silver indium ditelluride (AgInTe2) in R3m (temperature: 300, bands: hse06, doping: 20) was studied in Boltzmann transport at a constant relaxation time (r2SCAN's bands fitted to HSE06's, with spin-orbit coupling), where its Seebeck coefficient at 300 K and an electron concentration of 10²⁰ cm⁻³ in the constant relaxation time approximation equals -100 uV/K, its electron conductivity effective mass m*_c (n = 10²⁰ cm⁻³, T = 300 K) equals 0.33 mₑ, its Fermi surface complexity factor at 300 K for an electron concentration of 10²⁰ cm⁻³ equals 4.4, its peak thermoelectric power factor (PF) for electrons at 300 K with a constant relaxation time of 10 fs equals 9.1 μW/(cm K²), its peak thermoelectric power factor (PF) for electrons along the most favorable axis at 300 K with a constant relaxation time of 10 fs equals 11.0 μW/(cm K²) and its peak σS² along the most favorable axis relative to σS² along the least favorable axis at equal n-type doping (300 K) equals 2.1.
Within Boltzmann transport at a constant relaxation time (r2SCAN's bands fitted to HSE06's, with spin-orbit coupling), Hf4Te3Se5 in Pm (temperature: 300, bands: hse06, doping: 20) is found to have a Seebeck coefficient at 300 K and an electron concentration of 10²⁰ cm⁻³ in the constant relaxation time approximation of -122 uV/K, an electron conductivity effective mass m*_c (n = 10²⁰ cm⁻³, T = 300 K) of 0.53 mₑ, a Fermi surface complexity factor at 300 K for an electron concentration of 10²⁰ cm⁻³ of 2.5, a peak thermoelectric power factor (PF) for electrons at 300 K with a constant relaxation time of 10 fs of 13.7 μW/(cm K²), a peak thermoelectric power factor (PF) for electrons along the most favorable axis at 300 K with a constant relaxation time of 10 fs of 34.4 μW/(cm K²) and a peak σS² along the most favorable axis relative to σS² along the least favorable axis at equal n-type doping (300 K) of 55.4.
ZrMoTeSeS2 in P-3m1 (temperature: 300, bands: hse06, doping: 20) was studied in Boltzmann transport at a constant relaxation time (r2SCAN's bands fitted to HSE06's, with spin-orbit coupling), where its Seebeck coefficient at 300 K and an electron concentration of 10²⁰ cm⁻³ in the constant relaxation time approximation equals -153 uV/K, its electron conductivity effective mass m*_c (n = 10²⁰ cm⁻³, T = 300 K) equals 0.63 mₑ, its Fermi surface complexity factor at 300 K for an electron concentration of 10²⁰ cm⁻³ equals 3.1, its peak thermoelectric power factor (PF) for electrons at 300 K with a constant relaxation time of 10 fs equals 10.4 μW/(cm K²), its peak thermoelectric power factor (PF) for electrons along the most favorable axis at 300 K with a constant relaxation time of 10 fs equals 15.6 μW/(cm K²) and its peak σS² along the most favorable axis relative to σS² along the least favorable axis at equal n-type doping (300 K) equals 1000.
Within Boltzmann transport at a constant relaxation time (r2SCAN's bands fitted to HSE06's, with spin-orbit coupling), cubic antiperovskite Ca3GeO in Pm-3m (temperature: 300, bands: hse06, doping: 20) is found to have a Seebeck coefficient at 300 K and an electron concentration of 10²⁰ cm⁻³ in the constant relaxation time approximation of -54 uV/K, an electron conductivity effective mass m*_c (n = 10²⁰ cm⁻³, T = 300 K) of 0.23 mₑ, a Fermi surface complexity factor at 300 K for an electron concentration of 10²⁰ cm⁻³ of 2.2, a peak thermoelectric power factor (PF) for electrons at 300 K with a constant relaxation time of 10 fs of 4.7 μW/(cm K²), a peak thermoelectric power factor (PF) for electrons along the most favorable axis at 300 K with a constant relaxation time of 10 fs of 4.7 μW/(cm K²) and a peak σS² along the most favorable axis relative to σS² along the least favorable axis at equal n-type doping (300 K) of 1.0.
Cu2HgSnTe4 in I-4 was studied in Boltzmann transport at a constant relaxation time (r2SCAN's bands fitted to HSE06's, with spin-orbit coupling), where its Seebeck coefficient at 300 K and an electron concentration of 10²⁰ cm⁻³ in the constant relaxation time approximation equals -64 uV/K, its hole conductivity effective mass m*_c (p = 10²⁰ cm⁻³, T = 300 K) equals 0.42 mₑ, its Seebeck coefficient at 300 K and a hole concentration of 10²⁰ cm⁻³ in the constant relaxation time approximation equals 78 uV/K, its peak σS² along the most favorable axis relative to σS² along the least favorable axis at equal n-type doping (300 K) equals 1.8, its best-to-worst-axis S²σ ratio at 300 K, at the hole concentration that maximizes the best-axis S²σ equals 1.0 and its Fermi surface complexity factor at 300 K for an electron concentration of 10²⁰ cm⁻³ equals 2.0.
Within Boltzmann transport at a constant relaxation time (r2SCAN's bands fitted to HSE06's, with spin-orbit coupling), HfMoTe2Se2 in P-3m1 (temperature: 300, bands: hse06, doping: 20) is found to have a Seebeck coefficient at 300 K and an electron concentration of 10²⁰ cm⁻³ in the constant relaxation time approximation of -130 uV/K, an electron conductivity effective mass m*_c (n = 10²⁰ cm⁻³, T = 300 K) of 0.48 mₑ, a Fermi surface complexity factor at 300 K for an electron concentration of 10²⁰ cm⁻³ of 3.9, a peak thermoelectric power factor (PF) for electrons at 300 K with a constant relaxation time of 10 fs of 10.6 μW/(cm K²), a peak thermoelectric power factor (PF) for electrons along the most favorable axis at 300 K with a constant relaxation time of 10 fs of 15.9 μW/(cm K²) and a peak σS² along the most favorable axis relative to σS² along the least favorable axis at equal n-type doping (300 K) of 1000.
Within Boltzmann transport at a constant relaxation time (r2SCAN's bands fitted to HSE06's, with spin-orbit coupling), cadmium diarsenide (CdAs2) in P41212 (temperature: 300, bands: hse06, doping: 20) is found to have a Seebeck coefficient at 300 K and an electron concentration of 10²⁰ cm⁻³ in the constant relaxation time approximation of -81 uV/K, an electron conductivity effective mass m*_c (n = 10²⁰ cm⁻³, T = 300 K) of 0.28 mₑ, a Fermi surface complexity factor at 300 K for an electron concentration of 10²⁰ cm⁻³ of 3.2, a peak thermoelectric power factor (PF) for electrons at 300 K with a constant relaxation time of 10 fs of 3.6 μW/(cm K²), a peak thermoelectric power factor (PF) for electrons along the most favorable axis at 300 K with a constant relaxation time of 10 fs of 3.9 μW/(cm K²) and a peak σS² along the most favorable axis relative to σS² along the least favorable axis at equal n-type doping (300 K) of 1.3.